Calculated properties

1. reaction Ni(cyclo[CCHCHCHCH])* → Ni* + cyclo[CCHCHCHCH]* on Ni/Si-terminated NiSi(010) (axes b < a < c): r2SCAN+rVV10//rev-vdW-DF2 (remark: this method puts whole depositions too far uphill) reaction energy (each species adsorbed separately) -0.18 eV
2. PSG with a 1:8 P:Si atomic ratio (modeled as Si32P4O74), reaction Si-O + H2S → Si-SH + H-O of one molecule with one Si-O bond, site selected as typical, Si–O distance 1.62 Å, first shell of 4 O for the attacked Si and 2 Si for the leaving O, Si–O–Si = 148°: PBE0-D3(BJ) on r2SCAN+rVV10 geometries (remark: the same calculation in r2SCAN+rVV10 missed its lab check on reaction energies; the glass is a bond-switching model) reaction energy (from the free gas and the empty glass, negative if favourable) 1.36 eV
3. loss of the acetylacetonate ligand from Al(acac)Cl2* giving AlCl2* + acac* on Al-terminated Ni2Al3(10-11), acac: acetylacetonate: optB88-vdW//rev-vdW-DF2 (remark: this method puts whole depositions too far uphill) reaction energy (each species adsorbed separately) 0.41 eV
4. the reaction Al(Me-amd)I* → Al(Me-amd)* + I* on Al/Cu-terminated θ-CuAl2(101), Me-amd: N,N'-dimethylacetamidinate: r2SCAN+rVV10//rev-vdW-DF2 (remark: this method puts whole depositions too far uphill) reaction energy (each species adsorbed separately) -0.24 eV